Simulation summary

V_O with added H near the a-HfO2/a-In3GaZn2O8 interface, 0.5 Å into the amorphous In3GaZn2O8 from interface 1
functional: DFT-HSE06
remark: one site in one model; a lower structure may be missing; the passivant doesn't stay bonded at the defect; not checked against measurements
passivation reaction energy at the midgap Fermi level of amorphous In3GaZn2O8, chemical potential set by H2 molecules (negative if exothermic): -1.29 eV

a 4-atom Mg cluster on Cu(111), lowest flat-lying form
functional: r2SCAN+rVV10
shortest Mg-Mg distance in the cluster: 3.01 Å
minimum distance to surface Cu atoms: 2.49 Å
net Bader charge of the cluster: 3.58 e
net Hirshfeld spin moment of the cluster: 0.0 μB
metal–support adhesion energy of the whole cluster, with the free cluster held in its adsorbed shape (positive if bound): 7.05 eV

organosilicate glass (SiCOH) with one methyl group to each Si (modelled as Si22C22O33H66), reaction Si-CH3 + HF → Si-F + CH4 of one molecule with one Si-CH3 bond, at one 1.84 Å bond picked as typical, with the attacked Si bonded to 3 O and 1 C, and the leaving C to 3 H and 1 Si at angles of 110°, 111° and 113° to the bond
functional: transition-state theory on r2SCAN+rVV10
remark: not checked against measurements; the glass is a bond-switching model; no tunnelling or back reaction
log10 of the attempt frequency in s⁻¹ at 900 °C, including the zero-point energy factor: 12.3

Mo(110) slab with a p(2×1) array of O adatoms in threefold-coordinated hollows (½ monolayer), Si atom (in C3H9Si; bonded to 3 C, and to O of the surface) of the adsorbed product of the step SiMe3(NMe2) → SiMe3* + NMe2*, coverage 0.89 per nm²
functional: RPBE ΔSCF on r2SCAN+rVV10 geometries
remark: not checked against measurements; the product may have lower forms
core-level Si 2p3/2 binding-energy shift (relative to Si bonded to N and 3 C in gaseous SiMe3(NMe2), after adding the adsorbate-free surface's work function): 0.15 eV

monoclinic HfO2, hydrogen interstitial adjacent to the nitrogen interstitial, in its lowest form at each charge
functional: DFT-r2SCAN
remark: the pair may not be bound; not checked against measurements
(+3/+2) defect level above the top of the valence band: 1.08 eV
pressure coefficient of ε(+3/+2) − EV: -12 meV/GPa
pressure dependence of the (+3/+2) level depth below EC, d(EC − ET)/dP: 18 meV/GPa

gas-phase reaction Al(C2H5)3 → Al(C2H5)2 + C2H5
functional: r2SCAN+rVV10//PBE0-D3(BJ)
remark: not checked against measurements
298 K enthalpy of reaction: 290.9 kJ mol⁻¹

4H-SiC [P63mc], F on C's site next to a vacancy of C, 4H polytype, charge 0, spin 1/2, on the quasi-cubic site of C and the quasi-cubic site of C, about C1 symmetry, nucleus: Si with 3 C at 1.83 to 1.86 Å, with the most spin
functional: DFT-HSE06
Voronoi atomic spin population ρ: 0.435 electrons
Ns↑ − Ns↓ in the atom's PAW sphere: 0.037 electrons
p-projected spin magnetization within the atom's PAW sphere: 0.185 electrons

amorphous Si3N4 with 4.3 NH2 and 4.3 NH per nm², reaction [C6H5S]* + HfCl4 → Cl* + [C6H5S]HfCl3 at a full inhibitor layer of benzenethiol (bound by PhSH + NH2* → C6H5S* + NH3; 3.4 per nm²), 1.16 nm² cell, gas at 10 Pa
functional: transition-state theory on ωB97M-V//r2SCAN+rVV10
remark: not checked against measurements; its edge-sharing tetrahedra may be unusually reactive; one patch of a glass that a learned potential made; the slab has a lower form; with estimated vibrations
log10 of the rate constant from the adsorbed state in s⁻¹ at 250 °C: -9.4

WF6 adsorbate on dimerized Si0.5Ge0.5(100), 2×1 reconstruction, every dimer atom carrying exactly one Cl, coverage 0.82 per nm², intact
functional: r2SCAN+rVV10
remark: not checked against measurements; one random arrangement of the alloy
Ead (negative values indicate attraction to the surface): -0.28 eV

the reaction IrH(CO)* → IrH* + CO* on Ir(111)
functional: optB88-vdW//rev-vdW-DF2
remark: this method puts whole depositions too far uphill
energy of reaction with all species adsorbed separately: 0.19 eV

GaInO4Zn [R3m, #160], indium monovacancy (V_In), ordered model, charge -3, no free-carrier scattering, averaged over directions
functional: HSE06 (partly with r2SCAN force constants) + T-matrix and Boltzmann transport
remark: the same calculation in r2SCAN missed its lab check on dopants that give free carriers; the defect's scattering is probably a little low; the real, disordered material conducts heat much less well; a lower structure may have been missed; this charge state may not be the stable one
concentration of defects at which the phonon thermal conductivity at 300 K falls by 10%: 1.8e+19 cm^-3
concentration of defects at which the phonon thermal conductivity at 300 K falls by 50%: 2.7e+20 cm^-3

hexagonal SiC (4H, P6₃mc) containing 7.6×10²⁰ As atoms/cm³ in place of 1.56% of the Si atoms, periodic array of neutral dopants, site beside 4 C (quasi-cubic), at the undoped r2SCAN lattice, site symmetry 3m, no spin-orbit coupling
functional: TASK on r2SCAN geometries
remark: the same calculation in HSE06 missed its lab check; another form is close in energy, and other methods may prefer it
m*_opt ∥ c (undoped host, rigid bands, same n): 0.497 m_0
m*_opt ⊥ c (undoped host, rigid bands, same n): 0.373 m_0